Simulation summary

ωB97X-D3(BJ) gives gaseous AlHEt2⁺ (doublet, cation of: diethylhydridoaluminium) a lowest Hirshfeld spin population on one ethyl ligand of 0.08 and a highest Hirshfeld spin population on one ethyl ligand of 0.76.